Computed values

At the harmonic transition-state theory on rev-vdW-DF2 level, the surface reaction CCHCHCCCHO(ads) + O(ads) → CCHCHCCCO(ads) + OH(ads) on Rh(211) (remark: this method missed its lab check on barriers) shows a log10 of the forward rate constant in s⁻¹ (200 °C, per site at unit coverages) of 0.2, a log10 of the forward rate constant in s⁻¹ (300 °C, per site at unit coverages) of 2.5, a log10 of the forward rate constant in s⁻¹ (400 °C, per site at unit coverages) of 4.1 and a log10 of the backward rate constant in s⁻¹ (300 °C, per site at unit coverages) of 1.5.
According to harmonic transition-state theory on rev-vdW-DF2, CNH2(a) → CNH(a) + H(a) on IrAl(110)-Al/Ir (remark: this method missed its lab check on barriers) has a log10 of the forward rate constant in s⁻¹ (200 °C) of 1.0, a log10 of the forward rate constant in s⁻¹ (300 °C) of 3.1, a log10 of the forward rate constant in s⁻¹ (400 °C) of 4.6 and a log10 of the backward rate constant in s⁻¹ (300 °C, per site at unit coverages) of -0.9.